Simulation summary

Calculations on SnCaTeO6 [P312] with HSE06 yield a computed band gap of 4.58 eV.
Calculations on Cs2LaCeSe4 [P-3m1] with r2SCAN+rVV10 yield a nearest neighbours (Ce–Se) of 3.01 Å, a nearest neighbours (La–Se) of 3.03 Å and a nearest neighbours (Cs–Se) of 3.61 Å.